Simulation summary

formula	symmetry	case	method	remark	ΔE relative to the Fm-3m configuration [meV atom⁻¹]
SnCuNi2	#123	P4/mmm-ordered, unlike-pair fraction 33%	PET-OMat-S (machine-learned potential)	-	100.7
Sr2FeOsO6	P4/mmm	P4/mmm order with 33% unlike pairs	DFT-LDA	doubtful: it includes the strain energy of another functional's geometry	-19.75
TiZrSr2O6	#123	P4/mmm-ordered, unlike-pair fraction 33%	rigid-ion Morse (force field)	-	22.34
PbSnSr6O2	#123	P4/mmm-ordered, unlike-pair fraction 67%	PBE0	doubtful: it includes the strain energy of another functional's geometry	0.072